Calculated properties

Calculations on the Ru adatom on the Ru/Si-terminated (110) surface of CsCl-type RuSi (ideal truncation of the bulk crystal) with PBEsol + transition-state theory with r²SCAN vibrations (remark: the same calculation in r2SCAN missed its lab check on pure metals' adatoms; its lowest form is Ru on Si's site plus Si adatom; uses lower magnetic states in which it wasn't relaxed) yield a log10 D of the defect itself, not weighted by its concentration, in cm²/s at 300 °C along [001] of -13.2, a log10 [δ_sD_s (cm³/s)] along [001], 100 °C, stoichiometric compound of -65.1, a log10 [δ_sD_s (cm³/s)] along [001], 300 °C, stoichiometric compound of -45.7 and a log10 [δ_sD_s (cm³/s)] along [001], 400 °C, stoichiometric compound of -40.3. With PBEsol + transition-state theory with r²SCAN vibrations, we obtain for a silicon vacancy defect (Vac_Si) in zirconium disilicide [Cmcm, #63] (remark: the same calculation in r2SCAN missed its lab check on diffusion in compounds) a log10 D_d ∥ c (defect diffusivity in cm²/s, T = 300 °C) of -5.9. With PBEsol + transition-state theory with r²SCAN vibrations, we obtain for the Al adatom on Al-terminated L12 Al3Zr(110) (ideal cut, lowest-energy termination) (remark: the same calculation in r2SCAN missed its lab check on pure metals' adatoms) a lg D_defect (D in cm²/s, 300 °C, ⊥ [001]) of -5.0, a base-10 logarithm of the surface mass-transport coefficient δD in cm³ s⁻¹ across [001] at 100 °C, stoichiometric material of -20.5, a base-10 logarithm of the surface mass-transport coefficient δD in cm³ s⁻¹ across [001] at 300 °C, stoichiometric material of -16.6 and a base-10 logarithm of the surface mass-transport coefficient δD in cm³ s⁻¹ across [001] at 400 °C, stoichiometric material of -15.5. With r²SCAN + transition-state theory with r²SCAN vibrations, we obtain for interstitial silicon (Si_i) in iridium monosilicide [Pnma, #62] (remark: this method missed its lab check on diffusion in compounds; the perfect crystal would probably distort at 0 K; the crystal distorts easily, so it may depend on the cell) a log10 D_d ∥ b (defect diffusivity in cm²/s, T = 300 °C) of -8.6. Calculations on interstitial silicon (Si_i) in lutetium monosilicide [Cmcm, #63] with RPBE + transition-state theory with r²SCAN vibrations (remark: the same calculation in r2SCAN missed its lab check on diffusion in compounds) yield a log10 D_d ∥ c (defect diffusivity in cm²/s, T = 300 °C) of -10.1. Calculations on a titanium vacancy defect (Vac_Ti) in titanium disilicide [Cmcm, #63] with PBEsol + transition-state theory with r²SCAN vibrations (remark: the same calculation in r2SCAN missed its lab check on diffusion in compounds; a lower path may exist) yield a log₁₀ of the defect's own diffusivity parallel to a (cm²/s, not multiplied by defect concentration) at 300 °C of -34.3. Calculations on the Cu vacancy on the Al/Cu-terminated (001) surface of C2/m CuAl (most stable ideal bulk termination, β = 125° cell setting) with PBEsol + transition-state theory with r²SCAN vibrations (remark: the same calculation in r2SCAN missed its lab check on pure metals' adatoms) yield a log10 D of the defect itself, not weighted by its concentration, in cm²/s at 300 °C along [0-10] of -8.8, a log10 [δ_sD_s (cm³/s)] along [0-10], 100 °C, stoichiometric compound of -22.0, a log10 [δ_sD_s (cm³/s)] along [0-10], 300 °C, stoichiometric compound of -17.8 and a log10 [δ_sD_s (cm³/s)] along [0-10], 400 °C, stoichiometric compound of -16.6. With r²SCAN + transition-state theory with r²SCAN vibrations, we obtain for an aluminum vacancy defect (Vac_Al) in niobium trialuminide [I4/mmm, #139] (tetragonal D0_22-ordered, space group I4/mmm (No. 139)) (remark: this method missed its lab check on diffusion in compounds) a log10 D_d ∥ c (defect diffusivity in cm²/s, T = 300 °C) of -12.8.